{"compound": "InGa3As4", "space_group": "Pm-3m", "method": "GFN1-xTB (tight binding)", "remark": "doubtful: the cell and its end members may not have kept one structure", "energy of mixing from InAs and GaAs in the Fm-3m structure [meV/atom]": -150.2}
{"compound": "Ca3CuIn3Si2", "space_group": "P-62m, No. 189", "system": "(10-10) slab, 18.7 Å film", "method": "HSE06", "remark": "doubtful: it includes the strain energy of another functional's geometry", "surface energy [J/m²]": 0.89}